We ran r²SCAN+rVV10 on a surface Ru atom (bonded to 8 Al and 6 Ru; 2.1 Å below the surface's top heavy atom; one of 8 alike) of bare RuAl(110) surface and found that its shortest bond length Ru-Al is 2.56 Å, its longest bond length Ru-Al is 2.58 Å, its shortest bond length Ru-Ru is 2.96 Å and its longest bond length Ru-Ru is 2.98 Å.